compound & symmetry & functional & remark & formation enthalpy [eV/atom] \\
\hline
lead silicide Pb3Si5 & #25 & PBEsol & - & 0.36 \\
BNO4 & #82 & PBEsol & - & -0.89 \\
vanadium carbide V4C & #221 & PBEsol & - & -0.13 \\
W5Co2MnNi2 & P4/mmm & MACE-MPA-0 (machine-learned potential) & - & 0.20 \\
SrCa2F6 & P-3m1 & PBEsol & - & -3.95 \\
TaMoCo4 & F-43m & SevenNet-l3i5 (machine-learned potential) & - & -0.19 \\
YGaO3 & P3m1 & RPBE & doubtful: it relaxed to a cell whose proportions differ from the given one's by over 8% & -2.37 \\
MgCaAsI & #25 & MACE-MPA-0 (machine-learned potential) & - & -0.95 \\
niobium sulfide Nb2S5 & #12 & r²SCAN & doubtful: it includes the strain energy of another functional's geometry & -0.79 \\
LiErTa & P63/mmc & r²SCAN & doubtful & 0.49 \\
AuAlO2 & R-3m & LDA & doubtful: it includes the strain energy of another functional's geometry & -2.23 \\
scandium oxyorthosilicate & #36 & PBE & - & -3.15 \\
HgIn2S4 & Fd-3m & MACE-MPA-0 (machine-learned potential) & - & -0.46 \\
Lu2PBi & #166 & MACE-MPA-0 (machine-learned potential) & - & -1.14 \\
Ti2Gd2O5Te2 & #139 & PBE+U & - & -3.03 \\
tantalum vanadium sulfide TaVS5 & #6 & PBE & - & -0.52 \\
Mg4ZrHfO8 & C2/m & PBEsol & - & -3.09 \\
Ni3In3Sn2 & Pmm2 & MACE-MPA-0 (machine-learned potential) & - & 0.04 \\
GaMgP2C2 & #25 & PBEsol & - & 0.23 \\
La-Mg compound La2Mg17 & #166 & r2SCAN+SOC & doubtful: it includes the strain energy of another functional's geometry & -0.09 \\
cadmium magnesium zinc sulfide Cd2MgZnS4 & #17 & PBE+D3(BJ) & doubtful: it includes the strain energy of another functional's geometry & -0.93 \\
ruthenium nickel silicide RuNi3Si8 & #123 & LDA & - & -0.45 \\
zirconium tantalum niobium nitride ZrTaNb2N4 & #156 & PET-MAD-S 1.6 (machine-learned potential) & - & -1.48 \\
ordered Si0.5Ge0.5 & #156 & PBEsol & - & 0.02 \\
ordered Cd0.5Zn0.5Te & #115 & PBEsol & - & -0.37 \\
Fe3Co2Mn & P4/mmm & revPBE & doubtful: it includes the strain energy of another functional's geometry & -0.01 \\
MgGeO2 & #99 & rev-vdW-DF2 & - & -1.82 \\
Ba2SbVO6 & #6 & PBE & doubtful: it includes the strain energy of another functional's geometry & -2.24 \\
Cd6S3Te2Se & P31m & revTPSS & doubtful: it includes the strain energy of another functional's geometry & -0.46 \\
CuLaC2O6 & R-3 & SevenNet-0 (machine-learned potential) & - & -1.81 \\
yttrium lithium titanium oxide YLiTi2O6 & #31 & PBEsol & - & -3.18 \\
ordered In0.375Al0.625As & #156 & LDA & doubtful: it includes the strain energy of another functional's geometry & -0.36 \\